DFT results

CeC2 (cerium dicarbide) (#139) | PBEsol+SOC | density of states within about 0.2 eV of the Fermi energy 1.529 states/eV per atom